Calculations on platinum dialuminide (PtAl2) (Fm-3m, #225) (fluorite structure, [100] tension at a constant hydrostatic pressure of 8 GPa, other stress components relaxed, stress and strain relative to the hydrostatic state) with DFT (PBEsol) (remark: past the first instability in r2SCAN) yield a true tensile stress at 40% strain of 38.7 GPa, a true tensile stress at 42.5% strain of 40.6 GPa, a true tensile stress at 45% strain of 42.3 GPa, a true tensile stress at 47.5% strain of 43.6 GPa, a true tensile stress at 50% strain of 44.7 GPa and a true tensile stress at 52.5% strain of 45.6 GPa. With rev-vdW-DF2, we obtain for the reaction Mo(CH3NCH2)* → Mo* + CH3NCH2* on Si-terminated Mo3Si(110) precovered with 17.7 Si per nm² (1.35 nm² cell) (remark: this method missed its lab check on clean surfaces' barriers; the surface itself rearranges; the barrier may be too high, as the path starts above the reactants' lowest state; the search may have missed a lower arrangement of the layer; only an estimate, as no saddle converged) an energy barrier for the surface reaction from the adsorbed initial state of 1.60 eV. Calculations on a Zn atom (with a share of the trapped electrons; neighbours O at 1.93, 2.00 and 2.05 Å; nearest metal Zn at 2.59 Å; 1.72 Å from the defect) at an O vacancy (charge 0; the missing O was bonded to 1 In and 3 Zn; nearest metals Zn at 1.7 Å, Zn at 1.7 Å, Zn at 1.7 Å, In at 2.5 Å and In at 3.4 Å) in amorphous indium zinc oxide with an atomic In:Zn ratio of 1:5 with LAK ΔSCF on r2SCAN geometries (remark: not checked against measurements; a learned potential made the glass) yield a Zn 2p chemical shift in binding energy, referenced to the average of all Zn sites in the defect-free film of -0.03 eV. With PBEsol on r2SCAN geometries, we obtain for amorphous Ta50Si20N30 with one Ta atom replaced by K (sample mean, one value per site) (remark: not checked against measurements; a learned potential made the glass; some hops differ from the host atom's; only 2 sites gave a value; sites were chosen for an easy hop of the host's atom) a binding energy with an adjacent tantalum vacancy, positive when binding is favorable of 1.29 eV. Calculations on interstitial potassium in 2H-molybdenum ditelluride (P6_3/mmc, #194) with DD-RSH-CAM (remark: a lower state may be missing; this method missed its lab check) yield a highest thermodynamically stable charge state of 1 e and a minimum stable charge state of 0.00 e. Calculations on interstitial N in galena (PbS) (Fm-3m) with r2SCAN+rVV10 with HSE06 band edges (remark: a lower state may be missing; spin-orbit coupling matters here, and is left out; this method missed its lab check) yield a (0/-1) CTL above the VBM of 0.04 eV and a (0/-1) CTL below the CBM of 0.77 eV. With rev-vdW-DF2, we obtain for TiCl4 adsorbed on Al-terminated γ-TiAl(110) precovered with 19.0 Ti per nm² (1.37 nm² cell) (remark: the surface itself rearranges; the layer rearranges into a lower form than its reference; an adsorbed state may be short-lived; it may split as it lands) a change in surface work function after adsorption of 0.13 eV and a highest unscaled harmonic adsorbate frequency ω_max of 263 cm-1. Calculations on a defect pair of a manganese-for-gallium substitution and an oxygen-for-nitrogen substitution in wurtzite gallium nitride (P6_3mc, #186) (charge 0, spin 5/2, about Cs symmetry, nucleus: Mn with 3 N at 2.05 Å and 1 O at 2.16 Å, part of the defect and with the most spin) with PBEsol on HSE06 geometries (remark: not checked against measurements) yield a nuclear quadrupole coupling constant of ⁵⁵Mn of 51.9 MHz. Calculations on vacancy-assisted cadmium migration in niobium trialuminide (NbAl3) (I4/mmm, #139) (occupying the Al lattice site, associated with a missing Al atom) with PBEsol on r2SCAN geometries (remark: the same calculation in r2SCAN missed its lab check) yield a diffusion activation energy at constant vacancy concentration of 1.02 eV. With r2SCAN ΔSCF on r2SCAN+rVV10 geometries, we obtain for a C atom (in C5MoO5; bonded to O and Mo) of reacted Mo(CO)6 (split into C5MoO5 (on Pt) and CO (on Pt)) on uncovered (111) face of platinum (θ = 0.94 nm⁻²) (remark: not checked against measurements; other products may be lower) an initial-state part of the C 1s shift (relative to C bonded to O and Mo in gaseous hexacarbonylmolybdenum, after adding the adsorbate-free surface's work function) of 0.89 eV. With r2SCAN meta-GGA, we obtain for a Zn atom (bonded to 4 O at 1.93 to 1.98 Å) in amorphous multicomponent oxide with In, Ga and Zn cations in a mole ratio of 3:2:1 (melt-quench model no. 6, without defects) (remark: such values missed their lab check; a learned potential made the glass) a ⁶⁷Zn C_Q of -13.3 MHz and an asymmetry parameter η of the electric field gradient tensor of 0.35. Calculations on diffusion of interstitial iron in cobalt disilicide (CoSi2) (Fm-3m, #225) with r2SCAN meta-GGA yield a net atomic charge of Fe from Bader analysis, lowest-energy state of -0.09 e, a Fe magnetic moment in the lowest-energy configuration of 0 μ_B, a ΔV_rel (ground state) of 2.6 Å3, a shortest Fe-Si distance in the lowest-energy state of 2.39 Å and a shortest Fe-Co distance in the lowest-energy state of 2.60 Å.